Computed values

[HSE06-D3//r2SCAN+rVV10] Al2Me6 adsorbed on α-cristobalite SiO2(101) with 4.9 single silanols per nm², coverage 0.61 per nm², intact (remark: the same calculation in r2SCAN+rVV10 missed its lab check; partly dissociated, with a bond stretched by over 18%): adsorption energy E_ads (negative = exothermic) = -0.83 eV
[HSE06-D3//r2SCAN+rVV10] ZrCp(NMe2)3 adsorbed on Si(100)-(2×1), with one OH and one H on each dimer, and every OH on the same side of the row, coverage 0.85 per nm², intact (remark: not checked against measurements; at best metastable, as a reacted form is lower in r2SCAN+rVV10): adsorption energy E_ads (negative = exothermic) = -1.10 eV